First-principles data

bismuth oxysulphide (Bi2O2S) in Pnnm, ε_[001] = +1%, uniaxial by DFT (PBEsol) (remark: doubtful: this method may have relaxed the cell to another structure than the given one; without LO-TO splitting) → highest phonon wavenumber at q = 0 (without LO–TO splitting) 515 cm-1